Simulation summary

According to r²SCAN-D4//ωB97X-D3(BJ), gaseous VCl3(NHtBu) (name: (tert-butylamido)trichlorovanadium) (remark: not checked against measurements) has a vertical electron affinity of 2.08 eV, an adiabatic electron affinity of 2.61 eV and an anion vertical detachment energy of 2.93 eV.